Q: What does r²SCAN give for YHf7Pd16Sn8 (Fm-3m, #225)?
A: The V/N is 17.8 A^3/atom.

Q: What does r²SCAN give for FeZn6 (C2/m, #12)?
A: The V/N is 14.0 A^3/atom.

When PbTe (Fm-3m) is measured, the ionisation energy is 4.9 eV (photoemission threshold).
Q: What does r²SCAN give for rock-salt lead(II) telluride (100)?
A: The E_vac − E_VBM is 4.76 eV.

Q: What does r²SCAN+rVV10 give for ordered Ga0.5Al0.5N (Pna2_1, #33)?
A: The E_f is -1.19 eV per atom.

Task: estimate the r²SCANh result for Bi8OsSb3S16Br4 (P-1, #2) (remark: the magnetic order is undecided).
Answer: net magnetization 0.00 μ_B/atom

Task: estimate the r²SCAN result for Ti2NbZn (110) (Fm-3m, #225).
Answer: surface energy σ 1.94 J/m2

Task: estimate the r²SCAN+rVV10 result for the (210) surface of Na3LaO3 (Pm-3m).
Answer: surface energy σ 0.91 J/m2

Q: What does derived from a search for surface states (r²SCAN) give for AcGaO3 (Pm-3m) (remark: may differ on a face or cut of like energy)?
A: The surface-to-bulk band gap ratio (semilocal DFT) is 72 %.

Task: estimate the r²SCAN result for Ca3Bi2O7 (Cmc2_1, #36).
Answer: V/N 14.8 A^3/atom

Task: estimate the r²SCAN result for BaPd2Sb2 (I4/mmm, #139).
Answer: net magnetization 0.00 μ_B/atom

Task: estimate the HSE06 result for CdBe4Te5 (I-4, #82).
Answer: calculated direct band gap 3.30 eV

Q: What does HSE06 give for Ba3AlSb3 (Cmce, #64)?
A: The calculated direct band gap is 1.00 eV and the calculated energy gap including spin-orbit interaction is 0.83 eV.

Q: What does r²SCAN give for SrNi4P3 (P4/mmm, #123)?
A: The net magnetization is 0.00 μ_B/atom.

When BaTiO3 (Pm-3m) is measured, the density is 6.02 g/cm³ (cubic).
Task: estimate the r²SCAN+U+rVV10 result for cubic BTO (Pm-3m, #221).
Answer: crystal density 6.12 g/cm^3

Task: estimate the r²SCAN result for Zn2TiON2 (Cmc2_1, #36).
Answer: net magnetization 0.00 μ_B/atom

Task: estimate the band alignment in G0W0 (on r²SCAN's bands) result for Cd4BeTe5 (1110) (I-4m2, #119).
Answer: quasiparticle ionisation energy (IE) from G_0W_0 6.18 eV and EA (G0W0, most stable surface) 4.10 eV